Simulation summary

* Ni2LaBaSb2 [P-3m1]: r2SCAN+rVV10 wavelength of the reflectance dip 440 nm, reflectance at the dip minimum 27 %
* Ir2TiZr [Cmcm]: r²SCAN mean atomic volume 17 Å³ per atom